Simulation summary

Rb3GaF6 in Fm-3m; DFT (r2SCAN); density 4.00 g/cm³; energy above competing phases 19 meV/atom; cohesive energy 4.06 eV/atom
MgGaF3 in R3m; DFT (r2SCAN); density 3.89 g/cm³; energy above competing phases 191 meV/atom; cohesive energy 4.32 eV/atom